Simulation summary

Calculations on the (110) face of CrTa3 [#123] (6.7 Å film) with DFT (LDA) (remark: doubtful: it includes the strain energy of another functional's geometry) yield a surface energy per unit area of 3.12 J/m2. Calculations on the (110) face of Ge2SbTe4 [#12] (11.6 Å film) with DFT (LDA) (remark: doubtful: it includes the strain energy of another functional's geometry) yield a surface energy per unit area of 0.47 J/m2. Calculations on the (100) face of In2AgNi [#44] (8.8 Å film) with DFT (r2SCAN) yield a surface energy per unit area of 0.91 J/m2. With PET-MAD-S 1.6 (machine-learned potential), we obtain for the (100) face of SnAg2BeS4 [#82] (5.6 Å film) a surface energy per unit area of 0.65 J/m2. When CdO (Fm-3m) is measured, the mean surface energy is 0.5 J/m² (rough surface enthalpy from heat of dissolution of powder, heat of solution calorimetry). Calculations on the (100) face of CdO [#140] (7.6 Å film) with hybrid DFT (HSE06) yield a surface energy per unit area of 0.54 J/m2. Calculations on the (100) face of TiCaN2 [#59] (3.6 Å film) with r2SCAN+rVV10 yield a surface energy per unit area of 1.35 J/m2. With DFT-PBEsol, we obtain for the (001) face of β-SbO2 (6.5 Å film) a surface energy per unit area of 1.28 J/m2. With optB88-vdW, we obtain for the (110) face of RhLa3Se2 [#139] (12.1 Å film) (remark: doubtful: it includes the strain energy of another functional's geometry) a surface energy per unit area of 0.74 J/m2. Calculations on the (010) face of ordered Mg0.2Cd0.8Se0.4Te0.6 [#8] (4.5 Å film) with PBEsol+D3(BJ) (remark: doubtful: it includes the strain energy of another functional's geometry) yield a surface energy per unit area of 0.50 J/m2. Calculations on the (110) surface of NbCo2Ga [Fm-3m] (8.3 Å film) with DFT (r2SCAN) (remark: doubtful) yield a surface energy per unit area of 2.48 J/m2. Calculations on the (110) face of IrMoZrHf [#216] (6.9 Å film) with HSEsol+SOC (remark: doubtful: it includes the strain energy of another functional's geometry) yield a surface energy per unit area of 2.76 J/m2. With HSEsol, we obtain for the (100) surface of IrPt3 [P4/nmm] (5.5 Å film) (remark: doubtful: it includes the strain energy of another functional's geometry) a surface energy per unit area of 2.20 J/m2. With DFT (r2SCAN), we obtain for the (11-20) face of In4Ag2Au3 [#156] (6.7 Å film) a surface energy per unit area of 0.73 J/m2. Calculations on the (10-10) surface of Sr2CaO3 [P-3m1] (12.3 Å film) with DFT-PBEsol yield a surface energy per unit area of 1.59 J/m2. Calculations on the (0001) face of Al4Ir2Mn [#166] (13.4 Å film) with optB88-vdW (remark: doubtful: it includes the strain energy of another functional's geometry) yield a surface energy per unit area of 1.83 J/m2. Calculations on the (100) face of Cu3Ag4 [#107] (5.6 Å film) with DFT (LDA) (remark: doubtful: it includes the strain energy of another functional's geometry) yield a surface energy per unit area of 1.68 J/m2.